optB88-vdW//rev-vdW-DF2 predicts that the reaction MoCl4* + Al* → MoCl3* + AlCl* on Mo(321) precovered with 5.4 Al per nm² (1.11 nm² cell) (remark: the same calculation in rev-vdW-DF2 missed its lab check on clean surfaces' barriers; it may split as it lands; only an estimate, as no saddle converged) has an activation barrier from reactants adsorbed at infinite separation of 0.65 eV.
r2SCAN+rVV10//rev-vdW-DF2 predicts that the elementary step hfac* + H2O2* → H(hfac)* + OOH* over Cu(111) (Hhfac: hexafluoroacetylacetone (enol), hfac: hexafluoroacetylacetonate) (remark: the same calculation in rev-vdW-DF2 missed its lab check; a lower minimum lies just before the saddle; the top lies below the separated reactants or products) has an activation barrier from reactants adsorbed at infinite separation of 0.07 eV.
rev-vdW-DF2 predicts that the reaction CHCHCHCHCH* + O* → CHCHCCHCH* + OH* on Ir(100) (remark: this method missed its lab check; a lower path, on which other bonds change too, may exist) has an activation barrier from reactants adsorbed at infinite separation of 1.42 eV.
optB88-vdW//rev-vdW-DF2 predicts that the reaction Hf(NH2)CpCl3* + H* → Hf(NH2)CpCl2* + HCl* on Hf/N-terminated HfN(100) (remark: the same calculation in rev-vdW-DF2 missed its lab check; a reactant or product has no intact minimum) has an activation barrier from reactants adsorbed at infinite separation of 3.60 eV.
r2SCAN+rVV10//rev-vdW-DF2 gives *NH2 + *O → *NH + *OH on ZrAl3(110) (D0₂₃, Al-terminated) (remark: the same calculation in rev-vdW-DF2 missed its lab check) an activation barrier from reactants adsorbed at infinite separation of 1.44 eV.
RPBE//rev-vdW-DF2 predicts that the reaction NiCl2* + SiI3* → NiCl* + SiClI3* on Ni/Si-terminated NiSi(010) (axes b < a < c) (remark: an adsorbate has partly split; a reactant or product has no intact minimum; further bonds break past the saddle) has an activation barrier from reactants adsorbed at infinite separation of 0.46 eV.
optB88-vdW//rev-vdW-DF2 gives the reaction Ru(acac)3* + H* → Ru(acac)2* + Hacac* on Al-terminated RuAl(100) precovered with 11.2 H per nm² (1.61 nm² cell, Hacac: acetylacetone (enol), acac: acetylacetonate) (remark: the same calculation in rev-vdW-DF2 missed its lab check on clean surfaces' barriers; the barrier may be far too high, as the path may not begin at the reactant's lowest pose; a lower path, on which other bonds change too, may exist; only an estimate, as no saddle converged) an activation barrier from reactants adsorbed at infinite separation of 2.67 eV.
RPBE//rev-vdW-DF2 predicts that the elementary step TiCl4(ads) + Al(ads) → TiCl3(ads) + AlCl(ads) on Al-terminated Al3Ti(110) at a precoverage of 17.1 Al nm⁻² (1.4 nm² surface supercell) (remark: includes a transfer of charge that depends on the cell, and is probably overstated; the surface itself rearranges; the layer rearranges into a higher form than its reference, and a lower one may exist; the path may rise further; only an estimate, as no saddle converged; the top lies below the separated reactants or products) has an activation barrier from reactants adsorbed at infinite separation of -0.19 eV.